Calculated properties

Cl diffusion along the Σ19 (116)[1-10] symmetric tilt grain boundary in bcc Mo | GGA-PBEsol (remark: the same calculation in r2SCAN missed its lab check) | migration energy of the Cl interstitial or interstitialcy along [1-10]: 1.28 eV | migration energy of the Cl interstitial or interstitialcy along [33-1]: 3.18 eV